First-principles data

1. amorphous multicomponent oxide with In, Ga and Zn cations in a mole ratio of 5:1:3, Ga atom (bonded to 4 O; 3.53 Å from the defect) at interstitial H (charge +1; as a hydroxyl; nearest metals Zn at 2.6 Å, In at 2.6 Å, In at 2.7 Å, In at 2.7 Å and In at 2.8 Å): r2SCAN (remark: such values missed their lab check; a learned potential made the glass) C_Q (e²qQ/h) of ⁷¹Ga 7.3 MHz, asymmetry η$_Q$ of the quadrupole coupling tensor 0.27